First-principles data

monoclinic hafnium dioxide (space group P2₁/c, no. 14), Cu replacing Hf (CuHf), net spin 1 μB at charge -2 and 0 μB at charge -3
functional: HISS
remark: such barriers missed their lab check, and real ones can be far lower
classical barrier for electron capture at charge state -2 (configuration-coordinate diagram): 0.03 eV
non-radiative electron-capture barrier by Marcus theory, starting from charge state -2: 0.04 eV